monoclinic HfO2 (P21/c, monoclinic), nearest-neighbor Ba_Hf–Cu_i pair, charge -3; r²SCAN; Bader charge on a single O atom at 4.2 Å from the defect centre: -1.31 e